## trigonal CdZn₂S₃ (P3m1), neutral v_Zn center (site 2 of 4), 36-atom cell, from the pure elements
PBE results
defect formation energy: 4.2 eV

## monoclinic ordered Si₀.₅Ge₀.₅ (Cm), neutral v_Si center (next to 1 Ge and 3 Si), 36-atom cell, Ge-rich
r2SCAN results
remark: doubtful: it includes the strain energy of another functional's geometry
defect formation energy: 3.2 eV

## In5Ga2AlSb8 (Amm2), neutral Ga-on-Sb antisite (next to 2 Ga and 2 In), 32-atom cell, from the pure elements
PBE results
defect formation energy: 1.2 eV

## orthorhombic TiGeSi₂O₈ (Immm), neutral v_Si center, 36-atom cell, from the pure elements
PBEsol results
defect formation energy: 13.9 eV

## monoclinic ordered Ge₀.₂Si₀.₈ (Cm), neutral v_Si center (site 4 of 8), 30-atom cell, Ge-rich
PBE results
remark: doubtful: it includes the strain energy of another functional's geometry
defect formation energy: 2.4 eV

## tetragonal In₂AlAs₃ (I4̄m2), neutral As_In center, 30-atom cell, from the pure elements
r2SCAN results
remark: doubtful: it includes the strain energy of another functional's geometry
defect formation energy: 2.1 eV

## trigonal In₃SbBi₂ (P3m1), neutral Bi_Sb center, 24-atom cell, from the pure elements
MACE-MPA-0 (machine-learned potential) results
defect formation energy: 0.3 eV

## monoclinic HgP₄ (P2₁/c), neutral v_P center (next to 2 P), 40-atom cell, P-rich
r2SCAN results
defect formation energy: 1.4 eV

## trigonal ordered W₀.₇₅Mo₀.₂₅S₁.₅Se₀.₅ (P3m1), neutral Liᵢ center, 36-atom cell, from the pure elements
PBE results
remark: doubtful: it includes the strain energy of another functional's geometry
defect formation energy: -0.2 eV

## triclinic LuAgV₄O₁₂ (P1̄), neutral Va_O center (site 6 of 6), 36-atom cell, from the pure elements
r2SCAN results
remark: doubtful: it includes the strain energy of another functional's geometry
defect formation energy: 3.9 eV

## rhombohedral ordered CoGe₀.₂₅Si₀.₇₅ (R3), neutral v_Ge center, 32-atom cell, from the pure elements
LDA results
defect formation energy: 2.3 eV

## rock-salt CsCl (Fm3̄m), neutral v_Cl center, 32-atom cell, Cs-rich
PBEsol results
defect formation energy: 0.3 eV

## rhombohedral ordered Ga₀.₅Al₁.₅NAs (R3m), neutral As_Al center (site 3 of 3), 32-atom cell, from the pure elements
PBEsol results
defect formation energy: 2.7 eV

## rhombohedral Mg₂Ni₃Ga (R3̄m), neutral Ga_Ni center, 24-atom cell, from the pure elements
vdW-DF-cx results
remark: doubtful: it includes the strain energy of another functional's geometry
defect formation energy: 0.0 eV

## orthorhombic K₂PO₃F (Pnma), neutral v_K center (8-fold site), 28-atom cell, from the pure elements
PBEsol results
remark: doubtful
defect formation energy: 4.7 eV

## hexagonal MoN (P6₃/mmc), neutral v_Mo center (site 2 of 2), 32-atom cell, Mo-rich
r2SCAN results
defect formation energy: 0.0 eV

## monoclinic ordered In₀.₆Al₀.₄P₀.₆As₀.₄ (Cm), neutral v_As center (next to 4 Al), 30-atom cell, from the pure elements
PBE results
defect formation energy: 4.1 eV

## trigonal Li₂AuP (P3̄m1), neutral Au_P center, under +1.2% of biaxial strain in the (0001) plane (on the ordered crystal's own axes), 72-atom cell, from the pure elements
PBEsol results
defect formation energy: 1.2 eV

## In2GaAlAs4 (Pmm2), neutral Al-on-As antisite (next to 2 Al and 2 Ga), 32-atom cell, from the pure elements
PBEsol results
defect formation energy: 2.8 eV

## tetragonal ordered AlP₀.₅As₀.₅ (P4̄m2), neutral v_Al center, 32-atom cell, from the pure elements
LDA results
remark: doubtful: it includes the strain energy of another functional's geometry
defect formation energy: 5.0 eV

## orthorhombic TaW₃S₈ (Pmm2), neutral v_S center (site 4 of 4), 24-atom cell, from the pure elements
SevenNet-0 (machine-learned potential) results
remark: doubtful: it includes the strain energy of another functional's geometry
defect formation energy: 2.6 eV

## trigonal NbGe₂ (P3₂12), neutral v_Nb center, 27-atom cell, Nb-rich
PET-MAD-S 1.6 (machine-learned potential) results
defect formation energy: 2.8 eV

## tetragonal ordered Ge₂.₅Si₀.₅N₄ (I4̄), neutral v_N center (next to 2 Ge and 1 Si), 28-atom cell, from the pure elements
r2SCAN+D3(BJ)-ATM results
remark: doubtful: it includes the strain energy of another functional's geometry
defect formation energy: 3.8 eV

## wurtzite BN, neutral Oᵢ center, 36-atom cell, B-rich
PBEsol results
defect formation energy: 6.2 eV

## fcc Ir (Fm-3m), neutral N interstitial, 27-atom cell, from the pure elements
SevenNet-0 (machine-learned potential) results
defect formation energy: 2.1 eV

## cubic TiGa₃N₄ (Pm3̄m), neutral v_Ti center, 32-atom cell, from the pure elements
SevenNet-l3i5 (machine-learned potential) results
defect formation energy: 2.6 eV

## cubic CoSbS (P2₁3), neutral Sᵢ center, 24-atom cell, from the pure elements
SevenNet-0 (machine-learned potential) results
defect formation energy: 1.1 eV

## trigonal ordered Si₀.₅Ge₀.₂₅Sn₀.₂₅ (P3m1), neutral v_Si center (next to 1 Ge and 3 Sn), 36-atom cell, from the pure elements
SCAN results
remark: doubtful: it includes the strain energy of another functional's geometry
defect formation energy: 1.1 eV

## monoclinic ScIn₂AlO₆ (Cm), neutral Inᵢ center, 30-atom cell, from the pure elements
SevenNet-l3i5+D3(BJ) (machine-learned potential) results
defect formation energy: 2.3 eV

## trigonal ordered Ga₁.₅Al₀.₅AsBi (P3m1), neutral Ga_Al center, 32-atom cell, from the pure elements
PET-MAD-S 1.6 (machine-learned potential) results
defect formation energy: 0.2 eV

## tetragonal TiHfCN (P4/mmm), neutral v_Ti center, under -1% of biaxial strain in the (001) plane (on the ordered crystal's own axes), 32-atom cell, from the pure elements
PBEsol results
defect formation energy: 6.0 eV

## monoclinic RuCoNi₂Ge₄ (Pm), neutral v_Co center (site 2 of 2), 32-atom cell, from the pure elements
PET-OMat-S (machine-learned potential) results
defect formation energy: 0.9 eV